Calculations on the recoil ejection of O from the surface of O/TiN(100) at a coverage of 8.4 atoms/nm² on the initially bare surface (topmost O, bonded to 2 Ti atoms of the slab, initial velocity along the outward normal, 0.71 nm² supercell, T = 0 K) with r2SCAN molecular dynamics (remark: not checked against measurements; from the kinematics of one elastic head-on hit from behind, so not a sputtering threshold) yield a minimum He ion energy needed to transfer the threshold recoil energy of 16.4 eV, a minimum Ne ion energy needed to transfer the threshold recoil energy of 10.6 eV, a minimum Ar ion energy needed to transfer the threshold recoil energy of 12.8 eV, a minimum Kr ion energy needed to transfer the threshold recoil energy of 19.4 eV, a minimum Xe ion energy needed to transfer the threshold recoil energy of 27.0 eV and a knock-on threshold (incident electron energy) of 71.4 keV.
Calculations on the recoil ejection of F from the surface of initially bare diamond(100), with symmetric dimers (2×1), then modified (added F: 7.9 per nm²) (kick along the outward normal to the F atom, which has 1 F-C bond to the surface and is outermost, 1.01 nm² cell at 0 K) with r2SCAN molecular dynamics (remark: this method missed its lab check on differences between elements' cohesive energies; from the kinematics of one elastic head-on hit from behind, so not a sputtering threshold) yield a minimum He ion energy needed to transfer the threshold recoil energy of 9.73 eV, a minimum Ne ion energy needed to transfer the threshold recoil energy of 5.60 eV, a minimum Ar ion energy needed to transfer the threshold recoil energy of 6.40 eV, a minimum Kr ion energy needed to transfer the threshold recoil energy of 9.29 eV, a minimum Xe ion energy needed to transfer the threshold recoil energy of 12.7 eV and a knock-on threshold (incident electron energy) of 46.3 keV.
Calculations on the recoil ejection of H from the surface of α-cristobalite SiO2(101) with 4.9 F per nm², then modified (added HF: 0.6 per nm²) (kick along the outward normal to the H atom, which has 1 H-O bond to the surface and is outermost, 1.63 nm² cell at 0 K) with r2SCAN molecular dynamics (remark: not checked against measurements; from the kinematics of one elastic head-on hit from behind, so not a sputtering threshold) yield a minimum He ion energy needed to transfer the threshold recoil energy of 9.97 eV, a minimum Ne ion energy needed to transfer the threshold recoil energy of 35.4 eV, a minimum Ar ion energy needed to transfer the threshold recoil energy of 66.7 eV, a minimum Kr ion energy needed to transfer the threshold recoil energy of 136 eV, a minimum Xe ion energy needed to transfer the threshold recoil energy of 212 eV and a knock-on threshold (incident electron energy) of 2.94 keV.
With r2SCAN molecular dynamics, we obtain for the recoil ejection of Ge from the surface of p(2×2)-reconstructed Ge(100) slab (initially adsorbate-free, tilted dimers) with O added at a surface density of 3.1 nm⁻² (kick along the outward normal to the Ge atom, which has 1 Ge-Ge and 3 Ge-O bonds to the surface and is outermost, 1.28 nm² cell at 0 K) (remark: this method missed its lab check on differences between elements' cohesive energies; may be off, as the trajectory didn't conserve energy well; from the kinematics of one elastic head-on hit from behind, so not a sputtering threshold) a minimum He ion energy needed to transfer the threshold recoil energy of 21.3 eV, a minimum Ne ion energy needed to transfer the threshold recoil energy of 6.18 eV, a minimum Ar ion energy needed to transfer the threshold recoil energy of 4.60 eV, a minimum Kr ion energy needed to transfer the threshold recoil energy of 4.23 eV, a minimum Xe ion energy needed to transfer the threshold recoil energy of 4.59 eV and a knock-on threshold (incident electron energy) of 124 keV.
Calculations on the recoil ejection of S from the surface of clean Mo(110) surface after addition of 10.7 S/nm² (topmost S, bonded to 3 Mo atoms of the slab, initial velocity along the outward normal, 0.84 nm² supercell, T = 0 K) with r2SCAN molecular dynamics (remark: this method missed its lab check on differences between elements' cohesive energies; from the kinematics of one elastic head-on hit from behind, so not a sputtering threshold) yield a minimum He ion energy needed to transfer the threshold recoil energy of 13.7 eV, a minimum Ne ion energy needed to transfer the threshold recoil energy of 5.71 eV, a minimum Ar ion energy needed to transfer the threshold recoil energy of 5.48 eV, a minimum Kr ion energy needed to transfer the threshold recoil energy of 6.76 eV, a minimum Xe ion energy needed to transfer the threshold recoil energy of 8.58 eV and a knock-on threshold (incident electron energy) of 73.8 keV.
With r2SCAN molecular dynamics, we obtain for the recoil ejection of Zr from the surface of fluorinated (001) surface of monoclinic ZrO2 with 7.5 bridging F per nm² (out-of-plane outward kick to Zr, surface bonds 4 Zr-O and 2 Zr-F, 1.14 Å below the highest atom, 1.07 nm² cell, T 0 K) (remark: not checked against measurements; may be off, as the trajectory didn't conserve energy well; the free atom's calculated spin isn't the real one's; it passes close to another atom; from the kinematics of one elastic head-on hit from behind, so not a sputtering threshold) a minimum He ion energy needed to transfer the threshold recoil energy of 84.3 eV, a minimum Ne ion energy needed to transfer the threshold recoil energy of 22.9 eV, a minimum Ar ion energy needed to transfer the threshold recoil energy of 16.0 eV, a minimum Kr ion energy needed to transfer the threshold recoil energy of 13.6 eV, a minimum Xe ion energy needed to transfer the threshold recoil energy of 14.0 eV and a knock-on threshold (incident electron energy) of 404 keV.